[r2SCAN+SOC] Ba3CaSb2O9 (P-3m1): spin-orbit-induced spin splitting in the valence band = 0.00 meV, spin-splitting parameter α of the valence band = 0.00 eV Å, energy separation of the spin-split conduction bands = 0.00 meV, spin-splitting parameter α of the conduction band = 0.00 eV Å
[r2SCAN+SOC] C17H17ClN2O2 (Pc): spin-orbit-induced spin splitting in the valence band = 0.00 meV, energy separation of the spin-split conduction bands = 0.00 meV
[r2SCAN+SOC] AgZnF3 (Cmcm): spin-orbit-induced spin splitting in the valence band = 0.00 meV, spin-splitting parameter α of the valence band = 0.00 eV Å, energy separation of the spin-split conduction bands = 0.00 meV, spin-splitting parameter α of the conduction band = 0.00 eV Å
[r2SCAN+SOC] SrZrO3 (P4/mbm): spin-orbit-induced spin splitting in the valence band = 0.00 meV, spin-splitting parameter α of the valence band = 0.00 eV Å, energy separation of the spin-split conduction bands = 0.00 meV, spin-splitting parameter α of the conduction band = 0.00 eV Å
[r2SCAN+SOC] Rb2TiSb2Se6 (C2/m): spin-orbit-induced spin splitting in the valence band = 0.00 meV, spin-splitting parameter α of the valence band = 0.00 eV Å, energy separation of the spin-split conduction bands = 0.00 meV, spin-splitting parameter α of the conduction band = 0.00 eV Å
[r2SCAN+SOC] CsHgTaCl6 (P312): spin-orbit-induced spin splitting in the valence band = 5 meV, energy separation of the spin-split conduction bands = 15 meV, spin-splitting parameter α of the conduction band = 0.17 eV Å
[r2SCAN+SOC] C13H14O2S2 (P-1): spin-orbit-induced spin splitting in the valence band = 0.00 meV, spin-splitting parameter α of the valence band = 0.00 eV Å, energy separation of the spin-split conduction bands = 0.00 meV, spin-splitting parameter α of the conduction band = 0.00 eV Å
[r2SCAN+SOC] B3N3Cl6 (R3): spin-orbit-induced spin splitting in the valence band = 0.00 meV, energy separation of the spin-split conduction bands = 0.00 meV
[r2SCAN+SOC] Rb2HgCdCl6 (I4/m): spin-orbit-induced spin splitting in the valence band = 0.00 meV, spin-splitting parameter α of the valence band = 0.00 eV Å, energy separation of the spin-split conduction bands = 0.00 meV, spin-splitting parameter α of the conduction band = 0.00 eV Å
[r2SCAN+SOC] Pb15TiO17 (Pmm2): spin-orbit-induced spin splitting in the valence band = 0.00 meV, energy separation of the spin-split conduction bands = 15 meV, spin-splitting parameter α of the conduction band = 0.45 eV Å
[r2SCAN+SOC] C5H10N2S5 (P-1): spin-orbit-induced spin splitting in the valence band = 0.00 meV, spin-splitting parameter α of the valence band = 0.00 eV Å, energy separation of the spin-split conduction bands = 0.00 meV, spin-splitting parameter α of the conduction band = 0.00 eV Å
[r2SCAN+SOC] AcB3O6 (Ibam): spin-orbit-induced spin splitting in the valence band = 0.00 meV, spin-splitting parameter α of the valence band = 0.00 eV Å, energy separation of the spin-split conduction bands = 0.00 meV, spin-splitting parameter α of the conduction band = 0.00 eV Å